Relaxed structures from a DFT study of Ni3Sn4 (C2/m); Ni3Sn4-type structure, axes b < c < a, β = 105°, in tension along [100]

They can include metastable forms, forms that only their symmetry keeps from distorting, and reference structures, such as a clean host or a free molecule. Many lattices were held, and may come from another functional.

The crystal (Ni3Sn4), relaxed in r2SCAN with its tensile strain held at 1% and its other strains free:
{"group": "C2/m", "cell": {"a": 12.299, "b": 4.05, "c": 5.191, "beta": 105.03}, "sites": [["Ni", "2a", 0, 0, 0], ["Ni", "4i", 0.2153, 0, 0.3365], ["Sn", "4i", 0.073, 0.5, 0.3141], ["Sn", "4i", 0.172, 0, 0.8131]]}

The crystal (Ni3Sn4), relaxed in r2SCAN with its tensile strain held at 2.5% and its other strains free:
{"group": "C2/m", "cell": {"a": 12.481, "b": 4.029, "c": 5.175, "beta": 104.8}, "sites": [["Ni", "2a", 0, 0, 0], ["Ni", "4i", 0.2152, 0, 0.3371], ["Sn", "4i", 0.0737, 0.5, 0.315], ["Sn", "4i", 0.1716, 0, 0.8144]]}

The crystal (Ni3Sn4), relaxed in r2SCAN with its tensile strain held at 5% and its other strains free:
{"group": "C2/m", "cell": {"a": 12.786, "b": 3.994, "c": 5.152, "beta": 104.35}, "sites": [["Ni", "2a", 0, 0, 0], ["Ni", "4i", 0.2146, 0, 0.3381], ["Sn", "4i", 0.0743, 0.5, 0.3159], ["Sn", "4i", 0.1713, 0, 0.8163]]}

The crystal (Ni3Sn4), relaxed in r2SCAN with its tensile strain held at 7.5% and its other strains free:
{"group": "C2/m", "cell": {"a": 13.09, "b": 3.959, "c": 5.132, "beta": 103.84}, "sites": [["Ni", "2a", 0, 0, 0], ["Ni", "4i", 0.2136, 0, 0.3387], ["Sn", "4i", 0.0745, 0.5, 0.3164], ["Sn", "4i", 0.1713, 0, 0.8178]]}

The crystal (Ni3Sn4), relaxed in r2SCAN with its tensile strain held at 10% and its other strains free:
{"group": "C2/m", "cell": {"a": 13.395, "b": 3.915, "c": 5.12, "beta": 102.92}, "sites": [["Ni", "2a", 0, 0, 0], ["Ni", "4i", 0.212, 0, 0.3393], ["Sn", "4i", 0.0738, 0.5, 0.3158], ["Sn", "4i", 0.1718, 0, 0.8194]]}

The crystal (Ni3Sn4), relaxed in r2SCAN with its tensile strain held at 12.5% and its other strains free:
{"group": "C2/m", "cell": {"a": 13.699, "b": 3.865, "c": 5.108, "beta": 101.69}, "sites": [["Ni", "2a", 0, 0, 0], ["Ni", "4i", 0.2091, 0, 0.3399], ["Sn", "4i", 0.0725, 0.5, 0.3146], ["Sn", "4i", 0.1726, 0, 0.8213]]}

The crystal (Ni3Sn4), relaxed in r2SCAN with its tensile strain held at 15% and its other strains free:
{"group": "C2/m", "cell": {"a": 14.004, "b": 3.569, "c": 5.304, "beta": 94.7}, "sites": [["Ni", "2a", 0, 0, 0], ["Ni", "4i", 0.2099, 0, 0.346], ["Sn", "4i", 0.0697, 0.5, 0.308], ["Sn", "4i", 0.1729, 0, 0.8312]]}

The crystal (Ni3Sn4), relaxed in r2SCAN with its tensile strain held at 13.75% and its other strains free:
{"group": "C2/m", "cell": {"a": 13.851, "b": 3.835, "c": 5.106, "beta": 100.92}, "sites": [["Ni", "2a", 0, 0, 0], ["Ni", "4i", 0.2075, 0, 0.3403], ["Sn", "4i", 0.0716, 0.5, 0.3136], ["Sn", "4i", 0.1732, 0, 0.8224]]}

The crystal (Ni3Sn4), relaxed in r2SCAN with its tensile strain held at 14.37% and its other strains free:
{"group": "C2/m", "cell": {"a": 13.927, "b": 3.62, "c": 5.267, "beta": 95.59}, "sites": [["Ni", "2a", 0, 0, 0], ["Ni", "4i", 0.2098, 0, 0.3458], ["Sn", "4i", 0.0698, 0.5, 0.3081], ["Sn", "4i", 0.1731, 0, 0.8303]]}

The crystal (Ni3Sn4), relaxed in r2SCAN with its tensile strain held at 14.06% and its other strains free:
{"group": "C2/m", "cell": {"a": 13.889, "b": 3.821, "c": 5.111, "beta": 100.59}, "sites": [["Ni", "2a", 0, 0, 0], ["Ni", "4i", 0.2071, 0, 0.3406], ["Sn", "4i", 0.0713, 0.5, 0.3131], ["Sn", "4i", 0.1733, 0, 0.8228]]}

The crystal (Ni3Sn4), relaxed in r2SCAN with its tensile strain held at 13.14% and its other strains free:
{"group": "C2/m", "cell": {"a": 13.777, "b": 3.845, "c": 5.11, "beta": 101.15}, "sites": [["Ni", "2a", 0, 0, 0], ["Ni", "4i", 0.2082, 0, 0.3402], ["Sn", "4i", 0.0719, 0.5, 0.3138], ["Sn", "4i", 0.173, 0, 0.822]]}

The crystal (Ni3Sn4), relaxed in PBEsol with its tensile strain held at 1% and its other strains free:
{"group": "C2/m", "cell": {"a": 12.232, "b": 4.023, "c": 5.176, "beta": 105.17}, "sites": [["Ni", "2a", 0, 0, 0], ["Ni", "4i", 0.2158, 0, 0.3362], ["Sn", "4i", 0.0728, 0.5, 0.3133], ["Sn", "4i", 0.171, 0, 0.8118]]}

The crystal (Ni3Sn4), relaxed in PBEsol with its tensile strain held at 2.5% and its other strains free:
{"group": "C2/m", "cell": {"a": 12.414, "b": 4.0, "c": 5.16, "beta": 104.99}, "sites": [["Ni", "2a", 0, 0, 0], ["Ni", "4i", 0.2159, 0, 0.3367], ["Sn", "4i", 0.0736, 0.5, 0.3142], ["Sn", "4i", 0.1706, 0, 0.8131]]}

The crystal (Ni3Sn4), relaxed in PBEsol with its tensile strain held at 5% and its other strains free:
{"group": "C2/m", "cell": {"a": 12.717, "b": 3.961, "c": 5.138, "beta": 104.48}, "sites": [["Ni", "2a", 0, 0, 0], ["Ni", "4i", 0.2157, 0, 0.3376], ["Sn", "4i", 0.0744, 0.5, 0.3152], ["Sn", "4i", 0.1701, 0, 0.8151]]}

The crystal (Ni3Sn4), relaxed in PBEsol with its tensile strain held at 7.5% and its other strains free:
{"group": "C2/m", "cell": {"a": 13.019, "b": 3.919, "c": 5.122, "beta": 103.81}, "sites": [["Ni", "2a", 0, 0, 0], ["Ni", "4i", 0.2148, 0, 0.3385], ["Sn", "4i", 0.0746, 0.5, 0.3158], ["Sn", "4i", 0.17, 0, 0.817]]}

The crystal (Ni3Sn4), relaxed in PBEsol with its tensile strain held at 10% and its other strains free:
{"group": "C2/m", "cell": {"a": 13.322, "b": 3.874, "c": 5.106, "beta": 102.93}, "sites": [["Ni", "2a", 0, 0, 0], ["Ni", "4i", 0.2141, 0, 0.3395], ["Sn", "4i", 0.0746, 0.5, 0.3159], ["Sn", "4i", 0.1701, 0, 0.819]]}

The crystal (Ni3Sn4), relaxed in PBEsol with its tensile strain held at 12.5% and its other strains free:
{"group": "C2/m", "cell": {"a": 13.625, "b": 3.822, "c": 5.095, "beta": 101.81}, "sites": [["Ni", "2a", 0, 0, 0], ["Ni", "4i", 0.2131, 0, 0.3404], ["Sn", "4i", 0.0743, 0.5, 0.3157], ["Sn", "4i", 0.1704, 0, 0.821]]}

The crystal (Ni3Sn4), relaxed in PBEsol with its tensile strain held at 15% and its other strains free:
{"group": "C2/m", "cell": {"a": 13.928, "b": 3.525, "c": 5.285, "beta": 95.06}, "sites": [["Ni", "2a", 0, 0, 0], ["Ni", "4i", 0.2119, 0, 0.3462], ["Sn", "4i", 0.0711, 0.5, 0.3113], ["Sn", "4i", 0.1708, 0, 0.8311]]}

The crystal (Ni3Sn4), relaxed in PBEsol with its tensile strain held at 13.75% and its other strains free:
{"group": "C2/m", "cell": {"a": 13.776, "b": 3.604, "c": 5.24, "beta": 96.42}, "sites": [["Ni", "2a", 0, 0, 0], ["Ni", "4i", 0.2121, 0, 0.3449], ["Sn", "4i", 0.0712, 0.5, 0.3106], ["Sn", "4i", 0.171, 0, 0.8291]]}

The crystal (Ni3Sn4), relaxed in PBEsol with its tensile strain held at 13.13% and its other strains free:
{"group": "C2/m", "cell": {"a": 13.701, "b": 3.774, "c": 5.114, "beta": 100.6}, "sites": [["Ni", "2a", 0, 0, 0], ["Ni", "4i", 0.2125, 0, 0.3415], ["Sn", "4i", 0.0734, 0.5, 0.3148], ["Sn", "4i", 0.1706, 0, 0.8231]]}

The crystal (Ni3Sn4), relaxed in PBEsol with its tensile strain held at 12.03% and its other strains free:
{"group": "C2/m", "cell": {"a": 13.568, "b": 3.83, "c": 5.097, "beta": 101.99}, "sites": [["Ni", "2a", 0, 0, 0], ["Ni", "4i", 0.2135, 0, 0.3401], ["Sn", "4i", 0.0745, 0.5, 0.3157], ["Sn", "4i", 0.1703, 0, 0.8206]]}

The crystal (Ni3Sn4), relaxed in RPBE with its tensile strain held at 1% and its other strains free:
{"group": "C2/m", "cell": {"a": 12.538, "b": 4.127, "c": 5.307, "beta": 104.96}, "sites": [["Ni", "2a", 0, 0, 0], ["Ni", "4i", 0.2159, 0, 0.3363], ["Sn", "4i", 0.0727, 0.5, 0.3133], ["Sn", "4i", 0.1714, 0, 0.8129]]}

The crystal (Ni3Sn4), relaxed in RPBE with its tensile strain held at 2.5% and its other strains free:
{"group": "C2/m", "cell": {"a": 12.724, "b": 4.104, "c": 5.292, "beta": 104.69}, "sites": [["Ni", "2a", 0, 0, 0], ["Ni", "4i", 0.216, 0, 0.337], ["Sn", "4i", 0.0734, 0.5, 0.3141], ["Sn", "4i", 0.171, 0, 0.8143]]}

The crystal (Ni3Sn4), relaxed in RPBE with its tensile strain held at 5% and its other strains free:
{"group": "C2/m", "cell": {"a": 13.034, "b": 4.064, "c": 5.271, "beta": 104.14}, "sites": [["Ni", "2a", 0, 0, 0], ["Ni", "4i", 0.2159, 0, 0.3383], ["Sn", "4i", 0.0742, 0.5, 0.3151], ["Sn", "4i", 0.1706, 0, 0.8166]]}

The crystal (Ni3Sn4), relaxed in RPBE with its tensile strain held at 7.5% and its other strains free:
{"group": "C2/m", "cell": {"a": 13.345, "b": 4.021, "c": 5.256, "beta": 103.48}, "sites": [["Ni", "2a", 0, 0, 0], ["Ni", "4i", 0.2155, 0, 0.3392], ["Sn", "4i", 0.0745, 0.5, 0.3156], ["Sn", "4i", 0.1705, 0, 0.8186]]}

The crystal (Ni3Sn4), relaxed in RPBE with its tensile strain held at 10% and its other strains free:
{"group": "C2/m", "cell": {"a": 13.655, "b": 3.978, "c": 5.242, "beta": 102.62}, "sites": [["Ni", "2a", 0, 0, 0], ["Ni", "4i", 0.2147, 0, 0.3399], ["Sn", "4i", 0.0745, 0.5, 0.3155], ["Sn", "4i", 0.1707, 0, 0.8202]]}

The crystal (Ni3Sn4), relaxed in RPBE with its tensile strain held at 11.25% and its other strains free:
{"group": "C2/m", "cell": {"a": 13.81, "b": 3.941, "c": 5.241, "beta": 101.69}, "sites": [["Ni", "2a", 0, 0, 0], ["Ni", "4i", 0.2134, 0, 0.3407], ["Sn", "4i", 0.0738, 0.5, 0.3146], ["Sn", "4i", 0.171, 0, 0.8217]]}

The crystal (Ni3Sn4), relaxed in RPBE with its tensile strain held at 15% and its other strains free:
{"group": "C2/m", "cell": {"a": 14.276, "b": 3.625, "c": 5.43, "beta": 94.92}, "sites": [["Ni", "2a", 0, 0, 0], ["Ni", "4i", 0.2116, 0, 0.3458], ["Sn", "4i", 0.0707, 0.5, 0.3099], ["Sn", "4i", 0.1715, 0, 0.8308]]}

The crystal (Ni3Sn4), relaxed in RPBE with its tensile strain held at 13.75% and its other strains free:
{"group": "C2/m", "cell": {"a": 14.121, "b": 3.679, "c": 5.407, "beta": 95.94}, "sites": [["Ni", "2a", 0, 0, 0], ["Ni", "4i", 0.2122, 0, 0.345], ["Sn", "4i", 0.0707, 0.5, 0.31], ["Sn", "4i", 0.1714, 0, 0.8298]]}

The crystal (Ni3Sn4), relaxed in RPBE with its tensile strain held at 13.13% and its other strains free:
{"group": "C2/m", "cell": {"a": 14.044, "b": 3.852, "c": 5.267, "beta": 99.36}, "sites": [["Ni", "2a", 0, 0, 0], ["Ni", "4i", 0.211, 0, 0.3419], ["Sn", "4i", 0.0718, 0.5, 0.3114], ["Sn", "4i", 0.1719, 0, 0.8246]]}

The crystal (Ni3Sn4), relaxed in RPBE with its tensile strain held at 12.5% and its other strains free:
{"group": "C2/m", "cell": {"a": 13.965, "b": 3.894, "c": 5.251, "beta": 100.48}, "sites": [["Ni", "2a", 0, 0, 0], ["Ni", "4i", 0.212, 0, 0.3411], ["Sn", "4i", 0.0727, 0.5, 0.3129], ["Sn", "4i", 0.1715, 0, 0.8231]]}

The crystal (Ni3Sn4), relaxed in RPBE with its tensile strain held at 12.06% and its other strains free:
{"group": "C2/m", "cell": {"a": 13.911, "b": 3.918, "c": 5.243, "beta": 101.15}, "sites": [["Ni", "2a", 0, 0, 0], ["Ni", "4i", 0.2124, 0, 0.3408], ["Sn", "4i", 0.0732, 0.5, 0.3139], ["Sn", "4i", 0.1713, 0, 0.8223]]}
